Simulation summary

Mg5Pd [P-62m]; DFT (r2SCAN); net spin moment: 0.00 μ_B/atom
K3InAs2 [Ibam]; r2SCAN+rVV10; net spin moment: 0.00 μ_B/atom
InNbS2 [P-6m2]; DFT (r2SCAN); net spin moment: 0.00 μ_B/atom
Be36(CAsN)(CN2)35 [Fmm2]; DFT (r2SCAN); net spin moment: 0.00 μ_B/atom
HfCoAl2 [Cmcm]; DFT (LDA); net spin moment: 0.00 μ_B/atom
CuV(PO4)2 [P-1]; r2SCAN+U+rVV10; net spin moment: 0.00 μ_B/atom
TiMoN2 [P-6m2]; hybrid DFT (HSE06) (remark: the magnetic order is undecided); net spin moment: 0.08 μ_B/atom
FeSi15(CN2)8N16 [P1]; DFT (r2SCAN) (remark: the magnetic order is undecided); net spin moment: 0.07 μ_B/atom